First-principles data

beta-gallium oxide [C2/m], substitutional Ag impurity at the Ga site (Ag_Ga), energetically preferred configuration in each charge state by DD-r2SCAN (remark: the supercell may bias an open shell's anisotropy; not checked against measurements) => algebraically smallest eigenvalue of P_ij, the elastic dipole tensor, in the 0 charge state (positive if the crystal expands) 6.9 eV, middle principal value of the elastic dipole tensor P_ij at q = 0 (positive = expands the crystal) 8.7 eV, P_1 in the 0 charge state (elastic dipole principal values ordered P_1 ≥ P_2 ≥ P_3, positive for dilatation of the crystal) 9.8 eV
β-silicon nitride, interstitial S atom (S_i), most stable configuration on the diffusion path by HSE06 hybrid DFT (remark: a rival form or path lies close; not checked against measurements) => lowest principal value of the force dipole tensor at defect charge q = -2, Fermi level at the top of the valence band (positive when it dilates the crystal) 2.3 eV, middle eigenvalue of the elastic dipole tensor, charge state -2, E_F at the valence band maximum (positive for lattice expansion) 2.3 eV, largest eigenvalue of the defect force-dipole tensor at charge -2, with the Fermi level at the valence band edge (positive when the defect expands the lattice) 9.2 eV
4H-silicon carbide, substitutional Pt impurity at the Si site (Pt_Si), energetically preferred configuration in each charge state by DD-r2SCAN (remark: not checked against measurements) => lowest principal value of the force dipole tensor at defect charge q = -1, Fermi level at the top of the valence band (positive when it dilates the crystal) 9.9 eV, middle eigenvalue of the elastic dipole tensor, charge state -1, E_F at the valence band maximum (positive for lattice expansion) 9.9 eV, largest eigenvalue of the defect force-dipole tensor at charge -1, with the Fermi level at the valence band edge (positive when the defect expands the lattice) 15.1 eV
diamond cubic Si [Fd-3m], B on Si's site next to interstitial C, in its lowest form at each charge by HSE06 hybrid DFT => lowest principal value of the force dipole tensor at defect charge q = +1, Fermi level at the top of the valence band (positive when it dilates the crystal) -7.7 eV, middle eigenvalue of the elastic dipole tensor, charge state +1, E_F at the valence band maximum (positive for lattice expansion) -7.7 eV, largest eigenvalue of the defect force-dipole tensor at charge +1, with the Fermi level at the valence band edge (positive when the defect expands the lattice) 8.5 eV
monoclinic HfO2 [P21/c], Sn on Hf's site, in its lowest form at each charge by DD-r2SCAN (remark: not checked against measurements) => lowest principal value of the force dipole tensor at defect charge q = -2, Fermi level at the top of the valence band (positive when it dilates the crystal) 17.0 eV, middle eigenvalue of the elastic dipole tensor, charge state -2, E_F at the valence band maximum (positive for lattice expansion) 18.2 eV, largest eigenvalue of the defect force-dipole tensor at charge -2, with the Fermi level at the valence band edge (positive when the defect expands the lattice) 27.6 eV
monoclinic zirconia, interstitial Ni atom (Ni_i), most stable configuration on the diffusion path by r2SCAN meta-GGA (remark: not checked against measurements) => algebraically smallest eigenvalue of P_ij, the elastic dipole tensor, in the 0 charge state (positive if the crystal expands) 3.9 eV, middle principal value of the elastic dipole tensor P_ij at q = 0 (positive = expands the crystal) 5.1 eV, P_1 in the 0 charge state (elastic dipole principal values ordered P_1 ≥ P_2 ≥ P_3, positive for dilatation of the crystal) 12.5 eV
wurtzite gallium nitride, substitutional Li impurity at the Ga site paired with a substitutional O impurity at the N site (Li_Ga–O_N), energetically preferred configuration in each charge state by HSE06 hybrid DFT (remark: not checked against measurements) => lowest principal value of the force dipole tensor at defect charge q = -1, Fermi level at the top of the valence band (positive when it dilates the crystal) -0.3 eV, middle eigenvalue of the elastic dipole tensor, charge state -1, E_F at the valence band maximum (positive for lattice expansion) 0.4 eV, largest eigenvalue of the defect force-dipole tensor at charge -1, with the Fermi level at the valence band edge (positive when the defect expands the lattice) 1.1 eV
2H-aluminum nitride, interstitial As atom (As_i), most stable configuration on the diffusion path by DFT (PBEsol) (remark: a rival form or path lies close; not checked against measurements) => lowest principal value of the force dipole tensor at defect charge q = -1, Fermi level at the top of the valence band (positive when it dilates the crystal) 21.5 eV, middle eigenvalue of the elastic dipole tensor, charge state -1, E_F at the valence band maximum (positive for lattice expansion) 31.4 eV, largest eigenvalue of the defect force-dipole tensor at charge -1, with the Fermi level at the valence band edge (positive when the defect expands the lattice) 35.6 eV
carbon [Fd-3m], Zn at a substitutional site (Zn_C), energetically preferred configuration in each charge state by DD-r2SCAN (remark: the spin is unsure) => algebraically smallest eigenvalue of P_ij, the elastic dipole tensor, in the 0 charge state (positive if the crystal expands) 24.9 eV, middle principal value of the elastic dipole tensor P_ij at q = 0 (positive = expands the crystal) 25.3 eV, P_1 in the 0 charge state (elastic dipole principal values ordered P_1 ≥ P_2 ≥ P_3, positive for dilatation of the crystal) 37.7 eV
α-alumina [R-3c], substitutional As impurity at the O site (As_O), energetically preferred configuration in each charge state by HSE06 hybrid DFT (remark: not checked against measurements) => lowest principal value of the force dipole tensor at defect charge q = -1, Fermi level at the top of the valence band (positive when it dilates the crystal) 24.1 eV, middle eigenvalue of the elastic dipole tensor, charge state -1, E_F at the valence band maximum (positive for lattice expansion) 38.5 eV, largest eigenvalue of the defect force-dipole tensor at charge -1, with the Fermi level at the valence band edge (positive when the defect expands the lattice) 47.6 eV